Calculated properties

Pt was studied in vdW-DF-cx, where its bulk modulus B equals 278 GPa. Experiment gives it a bulk modulus of 278.3 GPa (fcc).
Within DFT-PBEsol, ScGaO₃ (R3c, rhombohedral) (keeping the InGaO₃ lattice) is found to have a bulk modulus B of 152 GPa.